Q: What does GGA-PBEsol give for ScBi2O4Br (P4/mmm, No. 123)?
A: The θD from elastic constants is 306.0 K.

Q: What does GGA-PBEsol give for NbTa2Ge2Si4 (C222, No. 21)?
A: The θD from elastic constants is 531.8 K.

Task: estimate the GGA-PBEsol result for Ti2CN4 (P-3m1, No. 164).
Answer: θD from elastic constants 420.9 K

Q: What does GGA-PBEsol give for Lu2AsTe (R3m, No. 160)?
A: The θD from elastic constants is 261.4 K.